Calculated properties

Q: What does HSE06 give for Ga2B3N3P2 (space group I-4m2) (at 6 GPa)?
A: The theoretical electronic band gap is 0.00 eV.

Q: What does OFR2 give for 1T-tantalum disulphide (uniaxial [11-20] strain of +2%, laterally clamped)?
A: The theoretical electronic band gap is 0.00 eV.

Task: estimate the M06-SX result for tetragonal PbSn2Mg2Te5 (space group I4mm).
Answer: theoretical electronic band gap 0.85 eV

Q: What does mBJ give for monoclinic TlSbF4 (space group C2)?
A: The theoretical electronic band gap is 4.85 eV.